Simulation summary

compound, theory, remark, result
single Mg atom adsorbed at a close-packed step of V(110), transition-state theory on RPBE with PBEsol's prefactor, "the same calculation in r2SCAN+rVV10 missed its lab check on barriers; only a scale, as the barrier is under 3 kT", rate per path of hopping on the terrace (25 °C) 3.1e+11 s⁻¹; rate per path of hopping on the terrace (100 °C) 4.4e+11 s⁻¹; rate per path of hopping on the terrace (250 °C) 6.3e+11 s⁻¹; rate per path of hopping on the terrace (400 °C) 7.8e+11 s⁻¹
one Sn adatom at the triangular-microfaceted B step of the Au(111) surface, transition-state theory on r2SCAN+rVV10, this method missed its lab check on barriers, rate per path of hopping on the terrace (25 °C) 6.1e+10 s⁻¹
single Co atom adsorbed at a close-packed step of Pt(100), transition-state theory on RPBE with r2SCAN+rVV10's prefactor, the same calculation in r2SCAN+rVV10 missed its lab check on barriers, rate per path of hopping on the terrace (25 °C) 0.00030 s⁻¹; rate per path of hopping on the terrace (100 °C) 0.55 s⁻¹; rate per path of hopping on the terrace (250 °C) 2800 s⁻¹; rate per path of hopping on the terrace (400 °C) 320000 s⁻¹
single Rh atom adsorbed at a close-packed step of Ni(100), transition-state theory on RPBE, the same calculation in r2SCAN+rVV10 missed its lab check on barriers, rate per path of hopping on the terrace (25 °C) 0.012 s⁻¹; rate per path of hopping on the terrace (100 °C) 9.4 s⁻¹; rate per path of hopping on the terrace (250 °C) 19000 s⁻¹; rate per path of hopping on the terrace (400 °C) 1.2e+06 s⁻¹